initially bare Si(111), with adatoms and rest atoms (2×2), after adsorbing 11.7 Cl per nm², 1.53 nm² cell
functional: r2SCAN+rVV10
remark: a rebuilt layer, which a real surface needn't reach; from a provisional projection
⟨ICOHP⟩ of Cl–Si bonds, added Cl bound to 1 Si: -7.18 eV
mean BO(Cl–Si) by ICOBI, added Cl bonded to 1 Si: 0.89